First-principles data

Task: estimate the r²SCAN+rVV10 result for the band of the Si-O stretch of OH bonded to Al and Si (mixed with the Al-O stretch of OH bonded to Al; one mode per cell) at the reacting site after the step Al-O-H* + Hf(NMe2)4 → Al-O-Hf(NMe2)3* + HNMe2 (earlier: AlMe3 monomer binds at O-H and loses Me as CH4, then H2O replaces the grafted group's Me with OH, releasing CH4 (twice)) on α-cristobalite SiO2(101) with 4.9 single silanols per nm² (1.6 nm² cell) (remark: such values missed their lab check in r2SCAN+rVV10; the product may have lower forms; less sure, as it couples to atoms that were held).
Answer: ω_harm 819 cm⁻¹ and harmonic freq. (deuterated, H → D) 803 cm⁻¹